Computed values

compound  symmetry  theory  result
LaRhAl₄Si₂  P4/mmm  r2SCAN meta-GGA  mass per unit volume 4.64 g cm⁻³; E_compound − E_competing phases -49 meV per atom; cohesion energy 4.82 eV per atom; electronic density of states at the Fermi level N(EF) 0.30 per eV per atom
Ba₂AuInO₅  P4/mmm  r2SCAN+rVV10 with independent particles and HSE06's gap, at long wavelengths  long-wavelength birefringence in the independent-particle approximation 0.234; index of refraction n(λ → ∞) at the independent-particle level 2.17
Zn₄Si₄Sb₃As₅  P1  r2SCAN meta-GGA  minimum eigenvalue of the hole effective-mass tensor 0.22 mₑ; largest principal effective mass of holes 0.40 mₑ; m*_DOS,h 0.38 mₑ; splitting between the top two valence bands at the VBM 0.10 eV; minimum splitting between the top two valence bands near the VBM 0.03 eV; depth of the highest opposite-spin valence state below the valence band maximum 0.00 eV
TlAlO₂  R32  a calculation of effective masses (r2SCAN on HSE06's structure, without spin-orbit coupling)  minimum eigenvalue of the hole effective-mass tensor 1.09 mₑ; largest principal effective mass of holes 1.65 mₑ; splitting between the top two valence bands at the VBM 0.94 eV; smallest vertical gap to the next band up among states near the conduction band edge 1.27 eV; minimum splitting between the top two valence bands near the VBM 0.78 eV
InBP₂O₈  I-4  HSE06 hybrid DFT  calculated VBM–CBM gap 5.9 eV
Ba₃In₂I₈  C2  DD-r2SCANH with spin-orbit coupling  calculated VBM–CBM gap 3.9 eV
ZnIn2I4  P21  HSE06 hybrid DFT  calculated smallest direct gap 2.81 eV
Ti3B4C  R-3m  r2SCAN meta-GGA  cell volume per atom 9 Å³ per atom